1. hexagonal FeScSb (#186): SevenNet-0 (machine-learned potential) (remark: doubtful: it relaxed to a cell whose proportions differ from the given one's by over 8%; without LO-TO splitting) highest Γ-point phonon frequency 185 cm-1
2. monoclinic PbHf₂KO₆ (#15): mBEEF near-Fermi-level density of states (DOS, window half-width ≈ 0.4 eV) 0.213 states/eV per atom